{"compound": "gaseous La(OH)⁻", "system": "doublet, anion of: hydroxolanthanum", "method": "ωB97X-D3(BJ)", "zero-point energy correction [eV]": 0.308}
{"compound": "gaseous In(NMe2)3⁻", "system": "doublet, anion of: tris(dimethylamido)indium", "method": "ωB97X-D3(BJ)", "zero-point energy correction [eV]": 6.569}
{"compound": "gaseous SiF3(NiPr2)", "system": "name: (diisopropylamino)trifluorosilane", "method": "ωB97X-D3(BJ)", "zero-point energy correction [eV]": 5.635}
{"compound": "gaseous Ru(acac)2(CO)2⁺", "system": "doublet, cation of: bis(acetylacetonato)dicarbonylruthenium", "method": "ωB97X-D3(BJ)", "zero-point energy correction [eV]": 6.695}